Computed values

Compound	Space group	System	Functional	Remark	Result
amorphous indium gallium zinc oxide with an atomic ratio of In:Ga:Zn = 10:1:1	-	O atom (bonded to 2 In and 1 Zn; 1.60 Å from the defect) at interstitial H (charge +1; as a hydroxyl; nearest metals Zn at 2.2 Å, In at 2.6 Å, In at 2.7 Å, In at 2.8 Å and In at 2.9 Å)	r²SCAN	such values missed their lab check; a learned potential made the glass	¹⁷O QCC (C_Q) 4.00 MHz; EFG asymmetry parameter η 0.61
TaInS2	No. 194	r2SCAN structure	GGA-PBEsol	without dispersion, so weakly bound layers or chains may lie too far apart	average Fermi velocity 4.77 ×10⁵ m/s
Ti2N (dititanium nitride)	No. 136	Pt_{i}	r²SCAN	not checked against measurements	impurity formation energy of Pt with μ_Pt = E_bulk(Pt) 3.60 eV
atomic selenium (one atom) on free-standing single-layer graphene with one V_C defect	-	where it lands	r2SCAN+rVV10	-	perpendicular distance to the sheet mid-plane 1.19 Å; net Bader charge of selenium 0.76 e; magnetic moment in the PAW sphere of Se 0.00 μB; nearest-neighbour Se(guest)–C(sheet) separation 1.88 Å; maximum displacement magnitude u_max among sheet atoms 0.69 Å; net spin moment 0.00 μB
Si (elemental silicon)	-	Be_{Si}, charge -1, spin 1/2, about C3v symmetry	PBEsol on HSE06 geometries	probably depends on the cell's size	net unpaired spin on all beryllium atoms combined 0.07 electrons; net unpaired spin on all silicon atoms combined 0.93 electrons
aqueous conversion of [Pb(C3H4N2)(H2O)4]²⁺ (roughly square pyramidal, singlet, ligand bound by 1 ring N, protonated at ring N) to [Pb(C3H4N2)(H2O)3]²⁺ (seesaw, singlet, ligand bound by 1 ring N, protonated at ring N)	-	balanced by liquid water; ligand, in any protonation state: pyrazole	LC-ωPBE-D3(BJ)/SMD//B3LYP-D4 with no outer waters	not checked against measurements	ΔG°(25 °C) -10.3 kJ mol⁻¹
transition state of the gas-phase oxidative addition Ru(PhEt) + H2O → RuH(PhEt)(OH)	-	singlet path; PhEt: ethylbenzene	ωB97X-D3(BJ)	-	magnitude of the imaginary wavenumber 1154 cm-1; q_Hirshfeld (first reactant fragment) 0.14 e
β-Si3N4(0001) surface with 6.0 NH2/nm² and 6.0 NH/nm²	-	reaction N-H* + SiH2(NEt2)2 → N-SiH2(NEt2)* + HNEt2 (first ligand exchange), 1.50 nm² cell	transition-state theory on rev-vdW-DF2//r2SCAN+rVV10	r2SCAN+rVV10 missed its lab check on barriers	log10 k_ads→TS (k in s⁻¹) at 100 °C -2.6; log10 k_ads→TS (k in s⁻¹) at 200 °C 0.4; log10 k_ads→TS (k in s⁻¹) at 300 °C 2.4; log10 k_ads→TS (k in s⁻¹) at 400 °C 3.8
clean Cu(111) surface	-	reaction AlMe2(OiPr) → AlMe(OiPr)* + Me* (AlMe2(OiPr) = isopropoxodimethylaluminium) at a full inhibitor layer of butanethiol (bound by BuSH → C4H9S* + ½ H2; 6.1 per nm²), less one molecule per cell,, 1.48 nm² cell, gas at 10 Pa	transition-state theory on r2SCAN+rVV10	not checked against measurements; with estimated vibrations	log₁₀ of the Arrhenius prefactor for the surface reaction starting from the adsorbed state, in s⁻¹, at 250 °C 13.1; log10 of the surface reaction rate constant relative to the adsorbed state, k in s⁻¹, T = 250 °C 0.2
W(CO)6* on rutile TiO2(110) chlorinated with 2.6 on-top and 2.6 bridging Cl per nm²	-	coverage 0.87 per nm², intact	r2SCAN+rVV10	-	net charge of the adsorbed species by Bader partitioning 0.02 e; VL shift upon adsorption -0.53 eV
dissociation of adsorbed Ti(CH3)Cl3 into adsorbed TiCl3 and CH3 on Si-terminated C49 TiSi2(021) (lattice parameters a < c < b)	-	-	harmonic transition-state theory on RPBE//rev-vdW-DF2	the surface itself rearranges; DFT didn't follow the whole path	log10 k_b (s⁻¹ per site, unit coverages) at 300 °C -2.5
ordered Hf0.5Zr0.5O2	No. 7	N_{O}-Mg_{Hf} associate, polar orthorhombic phase, Hf and Zr in alternate (001) planes, charge +3, on the O site with 2 Hf at 2.04 to 2.13 Å and 1 Zr at 2.17 Å	r²SCAN	such values missed their lab check	initial-state ΔBE(O 1s) vs. defect-free crystal (single atom at r = 4.3 Å from defect center) 0.33 eV; initial-state ΔBE(O 1s) vs. defect-free crystal (single atom at r = 4.9 Å from defect center) 0.75 eV; initial-state ΔBE(O 1s) vs. defect-free crystal (single atom at r = 5.8 Å from defect center) 0.70 eV
the aqueous equilibrium [Ge(H2PO4)(OH)3(H2O)] ⇌ [Ge(HPO4)(OH)3]⁻ + H2O + H⁺	-	ligand, in any protonation state: phosphate	DLPNO-CCSD(T)/CBS//B3LYP-D4 plus ωB97M-V/SMD solvation with no outer waters and a literature proton hydration energy	the same calculation in ωB97M-V/SMD missed its lab check; the method's mean absolute error on like measurements is 4.4 log units	acid dissociation constant (pKa) at 25 °C -2.2
CCHCH2CHC/Ir(111)	-	-	r2SCAN+rVV10//rev-vdW-DF2	the same calculation in rev-vdW-DF2 missed its lab check	formation energy referenced to gas-phase CH4 and H2 4.03 eV
TaF5 adsorbed on bare RuAl(110)	-	coverage 1.00 per nm², intact	r2SCAN+rVV10	-	net charge of the adsorbed species by Bader partitioning -0.78 e; Δφ upon adsorption 0.85 eV
F-terminated m-HfO2(-111) (18.3 F nm⁻²)	-	O atom (bonded to H and C, and to Hf of the surface; donating an H bond to F) of intact adsorbed iPrOH, coverage 0.76 per nm²	r2SCAN on r2SCAN+rVV10 geometries	the surface is metastable, as it has a lower form; a bond of the surface opens	atoms-in-molecules (AIM) charge on O in the ground state -1.25 e; final-state partial charge on O from Bader analysis, including the charge of the core hole -0.77 e; adsorbate Bader electron gain in the core-hole state (overstates charge transfer) 0.18
clean α-Al2O3(0001) surface	-	O atom (bonded to C and Si; one of 3 alike) of intact adsorbed Si(OEt)4, coverage 0.73 per nm²	r2SCAN ΔSCF on r2SCAN+rVV10 geometries	not checked against measurements	O 1s CLS (ref. O bonded to C and Si in Si(OEt)4 gas) 0.47 eV; initial-state part of the O 1s shift (relative to O bonded to C and Si in gaseous Si(OEt)4) 1.30 eV; final-state (screening) part of the O 1s shift (relative to O bonded to C and Si in gaseous Si(OEt)4) -0.83 eV
gas-phase dissociative electron attachment e⁻ + Mo(iPr)Cl5 → Mo(iPr)Cl4⁻ + Cl	-	-	B2GP-PLYP-D3(BJ)//ωB97X-D3(BJ)	not checked against measurements	thermochemical threshold at 0 K -1.76 eV
MoF* + H* → Mo* + HF* on Mo(321)	-	-	harmonic transition-state theory on RPBE//rev-vdW-DF2	-	200 °C forward rate constant per site at unit coverages, log10(k/s⁻¹) -10.7; 300 °C forward rate constant per site at unit coverages, log10(k/s⁻¹) -6.6; 400 °C forward rate constant per site at unit coverages, log10(k/s⁻¹) -3.6; log10 k_b (s⁻¹ per site, unit coverages) at 300 °C 10.9
loss of CF3 from Sb(CF3)2 to give Sb(CF3) in the gas phase	-	-	B2GP-PLYP-D3(BJ)//ωB97X-D3(BJ)	not checked against measurements	D_0 2.09 eV
amorphous oxide of Ga and Zn in the atomic ratio 1:2	-	Ga atom (bonded to 4 O at 1.79 to 1.93 Å), defect-free, quenched sample 2	LAK on r2SCAN geometries	such values missed their lab check; a learned potential made the glass	nuclear quadrupole coupling constant C_Q of ⁷¹Ga -20.7 MHz
amorphous SiO2 with one OH group to six Si (modelled as Si36O75H6)	-	one Ne atom	transition-state theory on r2SCAN on r2SCAN+rVV10 geometries	not checked against measurements; the glass is a bond-switching model; uncertain by an order of magnitude or more; a real film may be far more permeable; in some cells the top is approximate, as no saddle converged	dilute-gas permeability at 25 °C (log10 of the value in mol/(m s Pa), median of 5 cells) -20.8; dilute-gas permeability at 200 °C (log10 of the value in mol/(m s Pa), median of 5 cells) -18.2; dilute-gas permeability at 400 °C (log10 of the value in mol/(m s Pa), median of 5 cells) -16.9
RhCl(CO)2* + B* → Rh(CO)2* + BCl* over Rh(111) at an B precoverage of 23.8 per nm²	-	1.01 nm² cell	r2SCAN+rVV10//rev-vdW-DF2	the same calculation in rev-vdW-DF2 missed its lab check on clean surfaces' barriers; the surface itself rearranges; an adsorbed state may be short-lived; it may split as it lands; the layer has a lower arrangement that the search missed; the barrier may be too high, as the path starts above the reactants' lowest state; the layer rearranges into a lower form than its reference; the slab's lower magnetic state isn't used	E_TS − E_IS, with the reactants adsorbed separately as the initial state 2.08 eV
Pd at the Cu(111)/TaN(0001) coincidence interface with N-terminated WC-type TaN	-	one solute atom per 0.66 nm², matched at 4:3 surface cells, rotated by 30°, TaN strained by -0.6% and -0.6%	RPBE	the same calculation in r2SCAN missed its lab check; an idealized interface, with no sites tried inside the TaN; the fracture surfaces are metastable	Rice-Wang change in work of separation per solute atom, solute on the Cu fracture surface (negative if embrittling) -0.07 eV
a Si dangling bond (backed by two Si and one O) near the interface of HfO2 on Si(001)	-	0.6 Å into the Si from interface 2, the lower (001) face of Si against HfO2, total charge +1, reaction: Si-H + H in a bond of the channel → bare Si + H2	r²SCAN	one path at one site in one model; the same calculation in HSE06 missed its lab check	forward barrier height 1.05 eV; energy of the transition state relative to the final state 0.68 eV; energy difference between final and initial states, E_f − E_i 0.37 eV
Si (Fd-3m) with Ga on 0.781% of the Si sites (3.9×10²⁰ cm⁻³)	-	periodic array of neutral dopants, at the undoped r2SCAN lattice, no spin-orbit coupling	TASK on r2SCAN geometries	the same calculation in HSE06 missed its lab check	hole optical effective mass 0.323 m0; unscreened plasma frequency 1.29 eV
Al (aluminium)	No. 225	freestanding 0.87-nm-diameter nanowire oriented along the [100] direction, 15 atoms per repeat	r²SCAN	not checked against measurements	excess energy with respect to bulk at 0 K 0.576 eV atom⁻¹; effective surface energy γ_eff at 0 K (excess energy per nominal area) 1.27 J/m2
bare Pd(111)	-	Mo atom (in ClMoO2; bonded to 2 O and Cl, and to 2 Pd of the surface) of the adsorbed product of the step MoO2Cl2 → MoO2Cl* + Cl*, coverage 0.95 per nm²	PBEsol ΔSCF on r2SCAN+rVV10 geometries	not checked against measurements; the product may have lower forms; less sure for a transition metal in a compound	vacuum-referenced Mo 3d5/2 binding-energy shift (work function of the adsorbate-free surface added) vs. gas-phase MoO2Cl2 (Mo bonded to 2 O and 2 Cl) -4.18 eV
thermal ALD of RhAl on Al/Rh-terminated RhAl(110) from [RhCl(CO)2]2, then Al(CH3)3	-	doses: 10 Pa for 2 s then 100 Pa for 10 s, with 5 s purges	a mean-field microkinetic model on RPBE//rev-vdW-DF2 (worse than guessing on published processes)	this model missed its lab check; growth from the precursor alone may be false; the model has no sink for the precursor's carbon, so any that stays limits growth; saturation is unsure, as dense layers rebuild the surface; unlimited, CVD-like growth from an endless supply of gas, off the film's composition, with solid C favoured	net GPC (Al, 300 °C) 0.097 atoms/nm²; net GPC (Rh, 300 °C) 12 atoms/nm²; net GPC (Al, 400 °C) 0.00 atoms/nm²; net GPC (Rh, 400 °C) 2.7 atoms/nm²
the aqueous cleavage of the Si-O bond of Si(OH)F2-OSi(OH)3 (a cluster model of SiO2) by water (helped by H3PO4)	-	3 further explicit waters, etchant at 1 mol/L, associative path	ωB97M-V/SMD//B3LYP-D4	this method missed its lab check	Gibbs free energy of association of the separated reactants into the reactant complex at 25 °C 8.1 kJ mol⁻¹; Gibbs free energy of the first transition state (Si-O bond formation) relative to the separated reactants at 25 °C 31.2 kJ mol⁻¹; free energy of intermediate 1 (adduct) at 25 °C with respect to the separated reactants 17.3 kJ mol⁻¹; ΔG‡(TS2, H transfer) measured from the separated reactants at 25 °C 29.7 kJ mol⁻¹; Gibbs free energy of the second intermediate (adduct) relative to the separated reactants at 25 °C 29.5 kJ mol⁻¹; relative Gibbs energy of intermediate 3 (adduct, 25 °C, separated reactants = 0) 49.0 kJ mol⁻¹
oxidation reaction between H2SO5(aq) and the silicon-carbon bond of SiF3-CH3 (cluster representation of a low-permittivity organosilicate)	-	3 further explicit waters, etchant at 1 mol/L, its parts already together, multistep oxidation	LC-ωPBE-D3(BJ)/SMD//B3LYP-D4	this method missed its lab check; B3LYP-D4 and ωB97M-V disagree, so the saddle may be misplaced	Gibbs free energy barrier at 25 °C (largest rise from the reactants or any preceding minimum) 176.6 kJ mol⁻¹; log10 of the Eyring rate constant per bond (s⁻¹) at 25 °C and 1 M preassociated etchant -18.1
clean Ru(0001)	-	reaction TiCl4 → TiCl3* + Cl* (dissociative adsorption), 1.01 nm² cell	r2SCAN+rVV10	other bonds change too; the saddle covers only a later part of the step	difference in zero-point energy between the transition state and the adsorbed state -0.01 eV; difference in zero-point energy between the transition state and the separated reactants 0.00 eV